DFT results

Pd2Ni2TiHf2As4 in No. 6 by r2SCAN meta-GGA (remark: metallic, and in good metals electrons carry most of the heat) -> Pugh's ratio B/G 2.18, compressional wave velocity 4.92 km s⁻¹, speed of sound (transverse waves) 2.63 km s⁻¹, average sound speed v_avg 2.93 km s⁻¹, θ_Debye 344 K, glass limit of κ_lat 0.88 W m-1 K-1
Zr3Pd4P3 in Pnma by r2SCAN meta-GGA (remark: metallic, and in good metals electrons carry most of the heat) -> Pugh's ratio B/G 2.36, compressional wave velocity 5.79 km s⁻¹, speed of sound (transverse waves) 3.01 km s⁻¹, average sound speed v_avg 3.37 km s⁻¹, θ_Debye 400 K, glass limit of κ_lat 1.0 W m-1 K-1